DFT results

| Formula | Space group | System | Theory | Electron effective mass m* [m0] |
|---|---|---|---|---|
| rhombohedral BiSbSTe2 | No. 160 | +2% (0001) biaxial strain, out-of-plane dimension fixed | r2SCAN+D4 | 0.24 |